BaSr4Au2O8 (space group No. 139), temperature: 300, carriers: electrons, doping: 19 by r²SCAN => electron drift mobility along the second-best axis at T = 300 K from AMSET 30 cm²/(V s), polar optical phonon (POP) fraction of intrinsic electron scattering at 300 K 100 %, 1/τ_POP (electrons, pure crystal, 300 K) 128.4 per ps, AMSET-calculated mobility at 300 K for an electron concentration of 10¹⁹ cm⁻³ 38 cm²/(V s), electrical conductivity σ calculated with AMSET for 10¹⁹ cm⁻³ electron doping at 300 K 60 S/cm, (S²σ)_max along the best-performing axis (n-type, T = 300 K, AMSET) 5.6 μW/(cm K²)
zinc-blende MgSe, temperature: 300, carriers: electrons, doping: 19 by r²SCAN => electron drift mobility along the second-best axis at T = 300 K from AMSET 198 cm²/(V s), polar optical phonon (POP) fraction of intrinsic electron scattering at 300 K 90 %, 1/τ_POP (electrons, pure crystal, 300 K) 36.0 per ps, AMSET-calculated mobility at 300 K for an electron concentration of 10¹⁹ cm⁻³ 159 cm²/(V s), electrical conductivity σ calculated with AMSET for 10¹⁹ cm⁻³ electron doping at 300 K 255 S/cm, (S²σ)_max along the best-performing axis (n-type, T = 300 K, AMSET) 4.3 μW/(cm K²)
ordered CuMg14In0.5Al0.5O16 (space group No. 65), temperature: 300, carriers: electrons, doping: 19 by r²SCAN => electron drift mobility along the second-best axis at T = 300 K from AMSET 146 cm²/(V s), polar optical phonon (POP) fraction of intrinsic electron scattering at 300 K 95 %, 1/τ_POP (electrons, pure crystal, 300 K) 27.7 per ps, AMSET-calculated mobility at 300 K for an electron concentration of 10¹⁹ cm⁻³ 105 cm²/(V s), electrical conductivity σ calculated with AMSET for 10¹⁹ cm⁻³ electron doping at 300 K 167 S/cm, (S²σ)_max along the best-performing axis (n-type, T = 300 K, AMSET) 3.9 μW/(cm K²)